Sc$_{2}$Zr intermetallic (space group No. 12)
functional: r2SCAN
elastic constant C$_{44}$: 39.0 GPa
elastic constant C$_{55}$: 40.0 GPa
elastic constant C$_{66}$: 38.4 GPa
elastic constant C$_{15}$: 1.1 GPa
elastic constant C$_{25}$: 3.9 GPa
elastic constant C$_{35}$: 1.8 GPa

Y3Ni4 (space group Immm)
functional: r2SCAN
elastic constant C$_{44}$: 36.9 GPa
elastic constant C$_{55}$: 33.9 GPa
elastic constant C$_{66}$: 33.2 GPa

barium hafnium selenide BaHfSe$_{3}$ (space group No. 15)
functional: r2SCAN+rVV10
remark: elastically unstable
elastic constant C$_{44}$: -3.9 GPa
elastic constant C$_{55}$: 16.4 GPa
elastic constant C$_{66}$: 20.0 GPa
elastic constant C$_{15}$: -1.2 GPa
elastic constant C$_{25}$: 3.2 GPa
elastic constant C$_{35}$: 6.1 GPa

calcium manganese tantalum oxide Ca$_{2}$MnTa$_{2}$O$_{8}$ (space group No. 15)
functional: r2SCAN+U
elastic constant C$_{46}$: 1.7 GPa

S$_{24}$AsI$_{3}$ (space group No. 160)
functional: r2SCAN+rVV10
elastic constant C$_{11}$: 25.9 GPa
elastic constant C$_{12}$: 8.9 GPa
elastic constant C$_{13}$: 6.1 GPa
elastic constant C$_{33}$: 14.9 GPa
elastic constant C$_{44}$: 6.0 GPa
elastic constant C$_{14}$: 0.9 GPa

NbFeNi2 (space group I4/mmm)
functional: r2SCAN
elastic constant C$_{11}$: 256 GPa
elastic constant C$_{12}$: 180 GPa
elastic constant C$_{13}$: 152 GPa
elastic constant C$_{33}$: 324 GPa
elastic constant C$_{44}$: 121 GPa
elastic constant C$_{66}$: 128 GPa

Y$_{3}$Pd$_{2}$Sn$_{4}$ intermetallic (space group No. 12)
functional: r2SCAN
elastic constant C$_{46}$: -3.5 GPa

NbNiSn (space group F-43m)
functional: r2SCAN
elastic constant C$_{11}$: 257 GPa
elastic constant C$_{12}$: 105 GPa
elastic constant C$_{44}$: 66.7 GPa

Ag$_{2}$SbPS$_{4}$ (space group No. 8)
functional: r2SCAN
elastic constant C$_{46}$: -1.6 GPa

LaPd$_{3}$Ga$_{2}$ intermetallic (space group No. 191)
functional: r2SCAN
elastic constant C$_{11}$: 188 GPa
elastic constant C$_{12}$: 79.5 GPa
elastic constant C$_{13}$: 95.3 GPa
elastic constant C$_{33}$: 225 GPa
elastic constant C$_{44}$: 47.7 GPa

SrIrAl intermetallic (space group No. 129)
functional: r2SCAN
elastic constant C$_{11}$: 121 GPa
elastic constant C$_{12}$: 35.7 GPa
elastic constant C$_{13}$: 43.7 GPa
elastic constant C$_{33}$: 54.4 GPa
elastic constant C$_{44}$: 35.9 GPa
elastic constant C$_{66}$: 23.5 GPa

LaCuSeS (space group P21/c)
functional: r2SCAN
elastic constant C$_{46}$: -2.7 GPa

FeNiAs (space group Pm)
functional: r2SCAN
elastic constant C$_{11}$: 224 GPa
elastic constant C$_{12}$: 103 GPa
elastic constant C$_{13}$: 106 GPa
elastic constant C$_{22}$: 214 GPa
elastic constant C$_{23}$: 98.0 GPa
elastic constant C$_{33}$: 210 GPa

CuZnMnSnSe4 (space group I-4)
functional: r2SCAN+rVV10
elastic constant C$_{11}$: 69.2 GPa
elastic constant C$_{12}$: 49.5 GPa
elastic constant C$_{13}$: 49.8 GPa
elastic constant C$_{33}$: 70.8 GPa
elastic constant C$_{44}$: 13.6 GPa
elastic constant C$_{66}$: 11.7 GPa

CaTeO$_{4}$ (space group No. 60)
functional: r2SCAN
elastic constant C$_{11}$: 113 GPa
elastic constant C$_{12}$: 63.7 GPa
elastic constant C$_{13}$: 64.6 GPa
elastic constant C$_{22}$: 178 GPa
elastic constant C$_{23}$: 70.1 GPa
elastic constant C$_{33}$: 191 GPa

La4AuPS2 (space group P2/m)
functional: r2SCAN+rVV10
elastic constant C$_{44}$: 44.8 GPa
elastic constant C$_{55}$: 38.1 GPa
elastic constant C$_{66}$: 34.2 GPa
elastic constant C$_{15}$: -13.5 GPa
elastic constant C$_{25}$: 10.5 GPa
elastic constant C$_{35}$: 0.4 GPa